Calculations on a molybdenum-for-manganese substitution (site 1 of 2) in Mn3Rh2Se8 (C2/m) (1/6 substitution) with PET-OMat-S (machine-learned potential) (remark: not the ground state) yield a ΔE_sub of 1.48 eV.
Calculations on a silver-for-palladium substitution in Pd2B (Pnnm) (1/16 substitution) with HSE06 (remark: doubtful: it includes the strain energy of another functional's geometry) yield a ΔE_sub of 1.51 eV.
Calculations on a tellurium-for-iodine substitution in BeZnI4 (C2) (1/24 substitution) with r²SCAN+D3(BJ) yield a ΔE_sub of 1.84 eV.
With HSE06, we obtain for a bromine-for-sulfur substitution (site 3 of 3) in CdHg2S3 (Cc) (1/18 substitution) (remark: doubtful: it includes the strain energy of another functional's geometry) a ΔE_sub of 0.18 eV.